Within DFT-HSE06, the (1 1 0) facet of FeCoNi3 in I4mm (5.2 Å film) (remark: doubtful: the cells may be in different spin or electronic states, so their differences needn't come from the stated change) is found to have a total magnetic moment per atom of 1.6 μ_B/atom. The (1 0 0) facet of Fe5Rh in C2/m (12.9 Å film) was studied in DFT-r2SCAN, where its total magnetic moment per atom equals 2.6 μ_B/atom. ScMnS2 in P4/mmm was studied in DFT-HSE06, where its total magnetic moment per atom equals 1.1 μ_B/atom. Ta2VFe in P4/mmm was studied in DFT-PBEsol, where its total magnetic moment per atom equals 0.0 μ_B/atom. The (100) surface of Ba2NiB2O6 in C2/m (12.3 Å film) was studied in DFT-PBEsol, where its total magnetic moment per atom equals 0.2 μ_B/atom. Within GAM, AmCl3 in P63/m is found to have a total magnetic moment per atom of 1.5 μ_B/atom. Within DFT-HSE06, CaMnF6 in Fm-3m is found to have a total magnetic moment per atom of 0.4 μ_B/atom. BaNbRhO6 in P312 was studied in DFT-PBEsol, where its total magnetic moment per atom equals 0.2 μ_B/atom.